When Ge2Te3 [No. 62] is calculated with SevenNet-0 (machine-learned potential) (remark: doubtful: it includes the strain energy of another functional's geometry), the formation energy is -0.04 eV per atom.
When Br6Cs2GaNa [No. 225] is calculated with PBEsol, the bulk modulus is 19 GPa.